Relaxed structures from a DFT study of MeOH adsorbed on bare TiC(100)

They can include metastable forms and reference structures, such as a clean host or a free molecule. Learned potentials proposed many of the starting structures, and made any amorphous part.

A slab (C53H4OTi52), relaxed in r2SCAN+rVV10 with the first 52 atoms held:
110
Lattice="11.0156 0 0 0 11.0156 0 0 0 24" pbc="T T F"
C 0 0 5
Ti 2.118 0.424 5
C 4.237 0.847 5
Ti 6.355 1.271 5
C 8.473 1.695 5
Ti 10.592 2.118 5
C 1.695 2.542 5
Ti 3.813 2.966 5
C 5.931 3.389 5
Ti 8.05 3.813 5
C 10.168 4.237 5
Ti 1.271 4.66 5
C 3.389 5.084 5
Ti 5.508 5.508 5
C 7.626 5.931 5
Ti 9.745 6.355 5
C 0.847 6.779 5
Ti 2.966 7.203 5
C 5.084 7.626 5
Ti 7.203 8.05 5
C 9.321 8.473 5
Ti 0.424 8.897 5
C 2.542 9.321 5
Ti 4.66 9.745 5
C 6.779 10.168 5
Ti 8.897 10.592 5
Ti 0 0 7.16
C 2.118 0.424 7.16
Ti 4.237 0.847 7.16
C 6.355 1.271 7.16
Ti 8.473 1.695 7.16
C 10.592 2.118 7.16
Ti 1.695 2.542 7.16
C 3.813 2.966 7.16
Ti 5.931 3.389 7.16
C 8.05 3.813 7.16
Ti 10.168 4.237 7.16
C 1.271 4.66 7.16
Ti 3.389 5.084 7.16
C 5.508 5.508 7.16
Ti 7.626 5.931 7.16
C 9.745 6.355 7.16
Ti 0.847 6.779 7.16
C 2.966 7.203 7.16
Ti 5.084 7.626 7.16
C 7.203 8.05 7.16
Ti 9.321 8.473 7.16
C 0.424 8.897 7.16
Ti 2.542 9.321 7.16
C 4.66 9.745 7.16
Ti 6.779 10.168 7.16
C 8.897 10.592 7.16
C -0.001 0 9.324
Ti 2.109 0.422 9.303
C 4.239 0.848 9.318
Ti 6.353 1.27 9.293
C 8.475 1.694 9.322
Ti 10.594 2.11 9.301
C 1.694 2.542 9.322
Ti 3.814 2.966 9.293
C 5.931 3.389 9.32
Ti 8.05 3.813 9.293
C 10.168 4.237 9.321
Ti 1.271 4.661 9.294
C 3.389 5.085 9.321
Ti 5.508 5.508 9.294
C 7.626 5.931 9.32
Ti 9.746 6.354 9.293
C 0.847 6.779 9.321
Ti 2.965 7.202 9.293
C 5.085 7.626 9.32
Ti 7.201 8.05 9.291
C 9.323 8.475 9.322
Ti 0.422 8.907 9.303
C 2.54 9.321 9.323
Ti 4.662 9.745 9.292
C 6.777 10.168 9.319
Ti 8.907 10.595 9.302
Ti 4.235 0.847 11.395
Ti 8.466 1.699 11.391
Ti 1.7 2.547 11.396
Ti 5.93 3.39 11.397
Ti 10.168 4.236 11.396
Ti 3.39 5.085 11.397
Ti 7.625 5.931 11.397
Ti 0.847 6.78 11.398
Ti 5.085 7.626 11.397
Ti 9.314 8.467 11.388
Ti 2.549 9.319 11.394
Ti 6.78 10.168 11.393
Ti 0 0.01 11.489
C 2.135 0.428 11.494
C 6.356 1.272 11.504
C 10.59 2.126 11.513
C 3.814 2.967 11.504
C 8.049 3.812 11.505
C 1.273 4.66 11.505
C 5.508 5.507 11.504
C 9.743 6.353 11.504
C 2.968 7.202 11.504
C 7.202 8.048 11.504
C 0.426 8.884 11.523
C 4.661 9.743 11.503
C 8.883 10.588 11.502
O 0.038 10.873 13.732
H 0.073 9.912 13.825
H 9.062 0.007 14.342
H 10.057 1.479 14.429
C 10.049 0.404 14.596
H 10.295 0.189 15.637

A slab (C53H4OTi52), relaxed in rev-vdW-DF2 with the first 52 atoms held:
110
Lattice="11.0101 0 0 0 11.0101 0 0 0 23.988" pbc="T T F"
C 0 0 4.997
Ti 2.117 0.424 4.997
C 4.235 0.847 4.997
Ti 6.352 1.27 4.997
C 8.469 1.694 4.997
Ti 10.587 2.117 4.997
C 1.694 2.541 4.997
Ti 3.811 2.965 4.997
C 5.928 3.387 4.997
Ti 8.046 3.811 4.997
C 10.163 4.235 4.997
Ti 1.27 4.658 4.997
C 3.387 5.082 4.997
Ti 5.505 5.505 4.997
C 7.622 5.928 4.997
Ti 9.74 6.352 4.997
C 0.847 6.776 4.997
Ti 2.965 7.199 4.997
C 5.082 7.622 4.997
Ti 7.199 8.046 4.997
C 9.316 8.469 4.997
Ti 0.424 8.893 4.997
C 2.541 9.316 4.997
Ti 4.658 9.74 4.997
C 6.776 10.163 4.997
Ti 8.893 10.587 4.997
Ti 0 0 7.156
C 2.117 0.424 7.156
Ti 4.235 0.847 7.156
C 6.352 1.27 7.156
Ti 8.469 1.694 7.156
C 10.587 2.117 7.156
Ti 1.694 2.541 7.156
C 3.811 2.965 7.156
Ti 5.928 3.387 7.156
C 8.046 3.811 7.156
Ti 10.163 4.235 7.156
C 1.27 4.658 7.156
Ti 3.387 5.082 7.156
C 5.505 5.505 7.156
Ti 7.622 5.928 7.156
C 9.74 6.352 7.156
Ti 0.847 6.776 7.156
C 2.965 7.199 7.156
Ti 5.082 7.622 7.156
C 7.199 8.046 7.156
Ti 9.316 8.469 7.156
C 0.424 8.893 7.156
Ti 2.541 9.316 7.156
C 4.658 9.74 7.156
Ti 6.776 10.163 7.156
C 8.893 10.587 7.156
C -0.001 0 9.318
Ti 2.109 0.422 9.295
C 4.236 0.847 9.311
Ti 6.35 1.27 9.286
C 8.47 1.694 9.314
Ti 10.589 2.11 9.294
C 1.693 2.541 9.315
Ti 3.812 2.964 9.286
C 5.928 3.388 9.313
Ti 8.046 3.812 9.286
C 10.163 4.234 9.313
Ti 1.27 4.658 9.287
C 3.388 5.082 9.313
Ti 5.505 5.505 9.287
C 7.622 5.928 9.313
Ti 9.741 6.351 9.286
C 0.847 6.776 9.314
Ti 2.963 7.199 9.287
C 5.082 7.622 9.313
Ti 7.197 8.046 9.285
C 9.318 8.47 9.314
Ti 0.422 8.902 9.296
C 2.539 9.317 9.316
Ti 4.659 9.74 9.286
C 6.774 10.163 9.311
Ti 8.902 10.589 9.294
Ti 4.233 0.847 11.386
Ti 8.463 1.697 11.383
Ti 1.699 2.545 11.388
Ti 5.928 3.388 11.389
Ti 10.163 4.234 11.388
Ti 3.388 5.082 11.389
Ti 7.622 5.928 11.388
Ti 0.847 6.776 11.389
Ti 5.082 7.622 11.388
Ti 9.31 8.463 11.38
Ti 2.547 9.315 11.386
Ti 6.776 10.163 11.385
Ti 0 0.009 11.476
C 2.134 0.428 11.493
C 6.353 1.271 11.504
C 10.585 2.125 11.513
C 3.812 2.965 11.503
C 8.045 3.811 11.505
C 1.272 4.657 11.505
C 5.505 5.505 11.504
C 9.738 6.35 11.504
C 2.966 7.198 11.504
C 7.199 8.044 11.504
C 0.425 8.879 11.52
C 4.659 9.738 11.503
C 8.879 10.583 11.502
O 0.054 10.845 13.737
H 0.075 9.87 13.804
H 9.059 0.003 14.347
H 10.088 1.464 14.476
C 10.06 0.377 14.616
H 10.299 0.129 15.66

A slab (C53H4OTi52), relaxed in vdW-DF2 with the first 52 atoms held:
110
Lattice="11.2415 0 0 0 11.2415 0 0 0 24.492" pbc="T T F"
C 0 0 5.103
Ti 2.161 0.433 5.103
C 4.324 0.864 5.103
Ti 6.485 1.297 5.103
C 8.647 1.73 5.103
Ti 10.809 2.161 5.103
C 1.73 2.594 5.103
Ti 3.891 3.027 5.103
C 6.053 3.459 5.103
Ti 8.215 3.891 5.103
C 10.376 4.324 5.103
Ti 1.297 4.755 5.103
C 3.459 5.188 5.103
Ti 5.621 5.621 5.103
C 7.782 6.053 5.103
Ti 9.945 6.485 5.103
C 0.864 6.918 5.103
Ti 3.027 7.351 5.103
C 5.188 7.782 5.103
Ti 7.351 8.215 5.103
C 9.512 8.647 5.103
Ti 0.433 9.079 5.103
C 2.594 9.512 5.103
Ti 4.755 9.945 5.103
C 6.918 10.376 5.103
Ti 9.079 10.809 5.103
Ti 0 0 7.307
C 2.161 0.433 7.307
Ti 4.324 0.864 7.307
C 6.485 1.297 7.307
Ti 8.647 1.73 7.307
C 10.809 2.161 7.307
Ti 1.73 2.594 7.307
C 3.891 3.027 7.307
Ti 6.053 3.459 7.307
C 8.215 3.891 7.307
Ti 10.376 4.324 7.307
C 1.297 4.755 7.307
Ti 3.459 5.188 7.307
C 5.621 5.621 7.307
Ti 7.782 6.053 7.307
C 9.945 6.485 7.307
Ti 0.864 6.918 7.307
C 3.027 7.351 7.307
Ti 5.188 7.782 7.307
C 7.351 8.215 7.307
Ti 9.512 8.647 7.307
C 0.433 9.079 7.307
Ti 2.594 9.512 7.307
C 4.755 9.945 7.307
Ti 6.918 10.376 7.307
C 9.079 10.809 7.307
C -0.001 0 9.517
Ti 2.151 0.431 9.491
C 4.326 0.865 9.509
Ti 6.483 1.296 9.477
C 8.649 1.729 9.512
Ti 10.812 2.151 9.488
C 1.728 2.594 9.513
Ti 3.892 3.026 9.478
C 6.052 3.459 9.511
Ti 8.215 3.892 9.478
C 10.377 4.324 9.511
Ti 1.296 4.756 9.479
C 3.459 5.189 9.511
Ti 5.621 5.62 9.479
C 7.782 6.052 9.511
Ti 9.946 6.484 9.478
C 0.865 6.918 9.512
Ti 3.025 7.35 9.479
C 5.189 7.782 9.511
Ti 7.348 8.215 9.476
C 9.514 8.649 9.513
Ti 0.43 9.092 9.49
C 2.592 9.512 9.514
Ti 4.758 9.945 9.477
C 6.916 10.376 9.509
Ti 9.091 10.812 9.489
Ti 4.321 0.864 11.618
Ti 8.638 1.735 11.613
Ti 1.736 2.6 11.619
Ti 6.051 3.459 11.62
Ti 10.377 4.322 11.619
Ti 3.459 5.19 11.62
Ti 7.782 6.052 11.62
Ti 0.864 6.919 11.621
Ti 5.189 7.782 11.62
Ti 9.504 8.64 11.612
Ti 2.603 9.51 11.617
Ti 6.919 10.377 11.617
Ti -0.001 0.011 11.721
C 2.18 0.436 11.721
C 6.486 1.298 11.732
C 10.807 2.168 11.744
C 3.892 3.027 11.732
C 8.214 3.89 11.733
C 1.299 4.755 11.733
C 5.621 5.62 11.732
C 9.942 6.483 11.733
C 3.029 7.349 11.732
C 7.351 8.212 11.732
C 0.436 9.065 11.75
C 4.757 9.942 11.732
C 9.065 10.806 11.732
O 0.069 11.088 14.046
H 0.137 10.125 14.172
H 10.303 1.469 14.792
H 9.324 11.221 14.752
C 10.31 0.396 14.967
H 10.605 0.185 15.995

A slab (C53H4OTi52), relaxed in RPBE with the first 52 atoms held:
110
Lattice="11.1137 0 0 0 11.1137 0 0 0 24.2136" pbc="T T F"
C 0 0 5.045
Ti 2.137 0.428 5.045
C 4.275 0.855 5.045
Ti 6.412 1.282 5.045
C 8.548 1.71 5.045
Ti 10.686 2.137 5.045
C 1.71 2.565 5.045
Ti 3.847 2.992 5.045
C 5.984 3.419 5.045
Ti 8.122 3.847 5.045
C 10.258 4.275 5.045
Ti 1.282 4.702 5.045
C 3.419 5.129 5.045
Ti 5.557 5.557 5.045
C 7.694 5.984 5.045
Ti 9.832 6.412 5.045
C 0.855 6.839 5.045
Ti 2.992 7.267 5.045
C 5.129 7.694 5.045
Ti 7.267 8.122 5.045
C 9.404 8.548 5.045
Ti 0.428 8.976 5.045
C 2.565 9.404 5.045
Ti 4.702 9.832 5.045
C 6.839 10.258 5.045
Ti 8.976 10.686 5.045
Ti 0 0 7.224
C 2.137 0.428 7.224
Ti 4.275 0.855 7.224
C 6.412 1.282 7.224
Ti 8.548 1.71 7.224
C 10.686 2.137 7.224
Ti 1.71 2.565 7.224
C 3.847 2.992 7.224
Ti 5.984 3.419 7.224
C 8.122 3.847 7.224
Ti 10.258 4.275 7.224
C 1.282 4.702 7.224
Ti 3.419 5.129 7.224
C 5.557 5.557 7.224
Ti 7.694 5.984 7.224
C 9.832 6.412 7.224
Ti 0.855 6.839 7.224
C 2.992 7.267 7.224
Ti 5.129 7.694 7.224
C 7.267 8.122 7.224
Ti 9.404 8.548 7.224
C 0.428 8.976 7.224
Ti 2.565 9.404 7.224
C 4.702 9.832 7.224
Ti 6.839 10.258 7.224
C 8.976 10.686 7.224
C -0.001 0 9.412
Ti 2.129 0.426 9.382
C 4.276 0.855 9.398
Ti 6.41 1.282 9.372
C 8.55 1.709 9.402
Ti 10.688 2.13 9.381
C 1.709 2.564 9.402
Ti 3.848 2.992 9.372
C 5.984 3.42 9.4
Ti 8.122 3.847 9.372
C 10.259 4.274 9.401
Ti 1.282 4.702 9.373
C 3.42 5.13 9.401
Ti 5.557 5.557 9.373
C 7.694 5.984 9.4
Ti 9.832 6.41 9.372
C 0.855 6.839 9.401
Ti 2.992 7.266 9.373
C 5.13 7.694 9.4
Ti 7.265 8.121 9.371
C 9.405 8.55 9.402
Ti 0.426 8.985 9.383
C 2.563 9.404 9.403
Ti 4.703 9.832 9.372
C 6.838 10.258 9.399
Ti 8.985 10.689 9.381
Ti 4.273 0.855 11.489
Ti 8.543 1.714 11.487
Ti 1.715 2.569 11.491
Ti 5.983 3.42 11.491
Ti 10.259 4.274 11.49
Ti 3.42 5.13 11.492
Ti 7.693 5.983 11.491
Ti 0.855 6.839 11.491
Ti 5.13 7.694 11.491
Ti 9.397 8.543 11.484
Ti 2.572 9.402 11.488
Ti 6.84 10.259 11.488
Ti -0.001 0.008 11.579
C 2.154 0.432 11.604
C 6.412 1.284 11.615
C 10.685 2.145 11.623
C 3.848 2.993 11.615
C 8.121 3.847 11.616
C 1.284 4.701 11.616
C 5.557 5.556 11.616
C 9.829 6.41 11.616
C 2.994 7.266 11.616
C 7.267 8.12 11.616
C 0.43 8.963 11.631
C 4.703 9.83 11.615
C 8.964 10.684 11.616
H 0.143 9.921 13.995
O 0.126 10.894 13.993
H 9.273 11.005 14.76
H 10.31 1.339 14.94
C 10.291 0.244 14.982
H 10.595 11.028 15.987
